First-principles data

At the ωB97X-D3(BJ) level, gaseous WOCl4(py) (name: tetrachlorooxo(pyridine)tungsten) shows a zero point energy (ZPE) of 2.756 eV.